Computed values

Compound	Symmetry	System	Method	Remark	Result
excess Ag atom in non-crystalline GeSe	-	q = +1, ensemble mean over amorphous models, lowest-energy site in each	DFT (r2SCAN)	this method missed its lab check; a learned potential made the glass	d_min(Ag–X), X = any neighbouring atom 2.58 Å
an extra Ag atom in borosilicate glass with four B to 15 Si	-	charge -1, mean over cells' lowest sites	DFT (r2SCAN)	this method missed its lab check; the glass is a bond-switching model	d_min(Ag–X), X = any neighbouring atom 2.25 Å
cubic zinc sulfide	No. 216	Ag interstitial at the S-core 30° Shockley partial dislocation, Burgers vector 1/6⟨112⟩, line along ⟨110⟩, glide plane (111), core structure: glide set, unreconstructed, one defect per 15.2 Å of line	DFT (r2SCAN)	-	nearest-neighbour distance of Ag in the bulk, charge state +1 2.56 Å; net charge on the silver atom from Löwdin population analysis, for the bulk defect with total charge +1 0.56 e